Crystal & Space group & Functional & Result \\
\hline
CoNi12Rh3 & P4/mmm & DFT-r2SCAN & ρλ along the worst axis 8.28 ×10⁻¹⁶ Ω m²; charge-current spin polarization P_j 26 % \\
CaY2Ni4Al2 & C2/m & DFT-r2SCAN & ρλ along the worst axis 27.7 ×10⁻¹⁶ Ω m² \\
La2SnSe & Cmcm, orthorhombic & r2SCAN+rVV10 & ρλ along the worst axis 40.7 ×10⁻¹⁶ Ω m² \\
LaYRu & I4mm, tetragonal & r2SCAN+rVV10 & ρλ along the worst axis 40.3 ×10⁻¹⁶ Ω m² \\
Hf3Zr3MnSn2 & P-62m & DFT-r2SCAN & ρλ along the worst axis 46.6 ×10⁻¹⁶ Ω m² \\
TaPdAl2 & P4/mmm, tetragonal & DFT-r2SCAN & ρλ along the worst axis 15.8 ×10⁻¹⁶ Ω m² \\
Mg2Pd2In & P4/mbm, tetragonal & DFT-r2SCAN & ρλ along the worst axis 12.0 ×10⁻¹⁶ Ω m² \\
ThPtAs & P3m1, trigonal & DFT-r2SCAN & ρλ along the worst axis 25.5 ×10⁻¹⁶ Ω m² \\
Y6Ga2O & P21/c, monoclinic & DFT-r2SCAN & ρλ along the worst axis 85.1 ×10⁻¹⁶ Ω m²; charge-current spin polarization P_j 94 % \\
Ta3InC2 & P63/mmc, hexagonal & DFT-r2SCAN & ρλ along the worst axis 87.5 ×10⁻¹⁶ Ω m² \\
Y3Cu8Zn3 & Immm, orthorhombic & DFT-r2SCAN & ρλ along the worst axis 17.8 ×10⁻¹⁶ Ω m² \\
La2RhIr3Sb4 & P-4m2 & DFT-r2SCAN & ρλ along the worst axis 38.1 ×10⁻¹⁶ Ω m² \\